## BiN2F5 [Immm], ε_biax = +1.5% in the (100) plane
HSE06+D3 results
longest distance from Bi to its first shell of neighbours: 2.134 Å
strain normal to the (100) plane: -0.080 %

## Au6Sn2Bi3Sb [Amm2], under uniaxial strain of +1.6% in the [001] direction
DFT-r2SCAN results
longest distance from Bi to its first shell of neighbours: 3.295 Å
mean transverse strain: -0.298 %